First-principles data

Compound	System	Theory	Average AIM (Bader) charge of Y [e]	Average AIM (Bader) charge of Hf [e]	Average AIM (Bader) charge of Zr [e]	Average AIM (Bader) charge of O [e]
polar orthorhombic (Pca21) Hf₀.₅Zr₀.₅O₂ with Y on 6.25% of the cation sites and compensating vacancies on 1.56% of the O sites	(111) film, in-plane biaxial strain +2%, a single quasi-random Hf₁₅Zr₁₅Y₂O₆₃ configuration	r2SCAN+rVV10	2.25	2.73	2.69	-1.36